First-principles data

Compound  Case  Theory  Remark  Dopant solution energy (source: rutile GeO₂, sink: monoclinic HfO₂) [eV per Ge]
unsupported 6-cation-layer (111) slab cleaved from ferroelectric o-Hf₀.₅Zr₀.₅O₂ (Pca21)  polar axis c, Hf and Zr in alternate planes, with 1 × (OH⁻ added on the positive face and H⁺ added on the negative face), doped with 1 Ge for Hf per 45 Å² cell, dopants in the outermost cation layer at the polarization's negative face  r2SCAN+rVV10  not checked against measurements; includes a lasting rearrangement of the host  0.525